We ran r²SCAN on tetragonal FePd2Pt2 (I4/mmm) and found that its shear modulus is 72.8 GPa, its Young's modulus is 196 GPa, its Poisson ratio is 0.34, its density is 15 g/cm³, its hydrostatic bulk modulus is 210 GPa and its universal anisotropy index is 0.76.